Q: What does r²SCAN give for antiperovskite Mn4N [Pm-3m]?
A: The maximum on-site magnetic moment is 4.25 μB, the magnetic polarization J is 1.08 T, the abs(P(E_F)) is 19 % and the energy of the lowest non-ferromagnetic order relative to the ferromagnetic state is -172 meV per magnetic atom.
In experiments on it, the ordered moment is 3.7 μB (for Mn, 300 K, corner Mn site, neutron diffraction) and the saturation magnetisation is 0.23 T (cubic, 298 K).

Q: What does r²SCAN+rVV10 give for CaFe2O4-type strontium yttrium oxide?
A: The ΔE_f is -3.69 eV per atom.

Q: What does r²SCAN give for SrGd2O4 [Pnma]?
A: The magnetization M is 0.00 μB/atom.

Task: estimate the r²SCAN+rVV10, harmonic result for NaAgI2 [P4/mmm] (element: Ag).
Answer: lowest zone-centre optical mode frequency calculated with r2SCAN (negative if imaginary) 27 cm-1, ω_max(Γ) (r2SCAN, no LO-TO splitting) 164 cm-1, lowest cell-doubling phonon frequency (r2SCAN, negative if imaginary) -22 cm-1, r2SCAN imaginary soft-mode frequency (most negative value, 0 if none) -22 cm-1 and ω_max (r2SCAN) 181 cm-1